Calculated properties

formula, space group, functional, energy of mixing from In4PAsSb2 and Al4PAsSb2 in the Cm structure [meV/atom]
Al2In2PAsSb2, Cm, TM, 8.425